Computed values

Task: estimate the r²SCAN+rVV10 result for lead bromide (101) covered by RbTbSe2(10-14).
Answer: ideal work of separation (W_sep) 0.450 J m-2, shortest interatomic distance across the interface 2.85 Å and interfacial dipole energy -0.992 eV